## Ru2Ni3Al3Si2 (No. 38)
PBEsol results
bulk elastic modulus: 207 GPa